First-principles data

W diffusion along the coincidence interface of Mo(110) with Ta-terminated WC-type TaN(0001), matched at 15:14 surface cells, rotated by 0.4°, TaN strained by 1.4% and -0.7% / DFT-PBEsol (remark: the same calculation in r2SCAN missed its lab check; an idealized interface) / segregation energy from its most stable site in bulk Mo (negative if bound): -0.01 eV
interstitial La in amorphous Si4O5N2, q = +1, midgap Fermi level, mean over the most stable site in each supercell / DFT-r2SCAN (remark: not checked against measurements; a learned potential made the glass) / solution energy (against bulk La): -2.86 eV / solution energy (against a free La atom): -6.79 eV
amorphous indium gallium oxide with an atomic In:Ga ratio of 1:2, Ga atom (bonded to 5 O; 3.30 Å from the defect) at an O vacancy (charge +2; the missing O was bonded to 2 In and 1 Ga; nearest metals In at 2.1 Å, Ga at 2.2 Å, In at 2.5 Å, In at 2.9 Å and In at 3.1 Å) / DFT-r2SCAN (remark: not checked against measurements; a learned potential made the glass; includes a lasting rearrangement of the glass; without the cell's charged background, about 0.2 eV higher per unit of positive charge; with the core hole its sign may differ) / initial-state Ga 1s binding-energy shift (relative to its element's mean in the defect-free film): 0.19 eV / initial-state Ga 1s binding-energy shift (relative to the same atom without the defect): 0.00 eV
amorphous In-Ga oxide (In:Ga = 3:1), O atom (bonded to 4 In; 2.66 Å from the defect) at interstitial H (charge -1; as H on metal; nearest metals In at 1.9 Å, In at 1.9 Å, In at 2.4 Å, In at 3.1 Å and In at 3.2 Å) / HSE06 on r2SCAN geometries (remark: such values missed their lab check; a learned potential made the glass; usually not the lowest form at this charge; the sign means little, as η is near 1) / quadrupole coupling C_Q of ¹⁷O: -1.82 MHz